Computed values

r2SCAN run on GaN, arsenic–zinc complex (As_N–Zn_Ga) (remark: As_N–Zn_Ga can rearrange into a lower defect) finished: donor level (+1/0) above Ev = 0.13 eV, acceptor level (0/-1) above Ev = 1.04 eV
HSE06 run on Y4Si2O7S3 (I4_1/amd, #141), nitrogen atom occupying an oxygen lattice site (N_O), reduced coordinates (0, 0.25, 0.15), position 8e finished: transition level (+1/-1) above Ev = 0.99 eV, transition level (+1/-1) below Ec = 2.54 eV